Computed values

## Ga$_{4}$TeSe$_{3}$ (space group P3m1), substitutional chlorine on the selenium site (Cl$_{\mathrm{Se}}$) (site 2 of 3), 1 of 12 replaced
MACE-MPA-0+D3(BJ) (machine-learned potential) results
energy of substitution: -0.11 eV

## 3R-niobium disulphide (space group R3m), two-dimensional crystal, 3L
PBE+D3(BJ) results
work function φ: 6.08 eV

## niobium(IV) oxide (NbO$_{2}$) (space group P6$_{3}$/mmc), two-dimensional crystal, 2L
DFT (LDA) results
DOS within ~0.2 eV of E$_{F}$: 0.723 states/eV per atom

## FeB-type titanium monosilicide (0 1 0), d$_{slab}$ = 7.3 Å
DFT (PBE) results
γ$_{surf}$: 1.91 J m-2

## cadmium germanium diphosphide chalcopyrite (1 1 0), d$_{slab}$ = 4.0 Å
DFT (PBE) results
EA: 4.35 eV
experiment: CdGeP2 (chalcopyrite, I-42d): electron affinity 3.98 eV

## gallium(II) selenide (GaSe), substitutional tin on the gallium site (Sn$_{\mathrm{Ga}}$) in a sheet, 1 of 18 replaced
hybrid DFT (HSE06) results
computed largest gap near E$_{F}$: 1.703 eV
computed energy gap between occupied and unoccupied states: 0.240 eV
net spin magnetisation per cell: 1 μ_B
largest on-site spin moment: 0.142 μ_B

## Cu$_{4}$BrCl$_{3}$ (space group P$\bar{4}$3m)
DFT (r2SCAN) results
bulk modulus: 55 GPa

## MoW (1 0 0) (space group Cmmm), d$_{slab}$ = 6.3 Å
DFT (PBEsol) results
γ$_{surf}$: 3.95 J m-2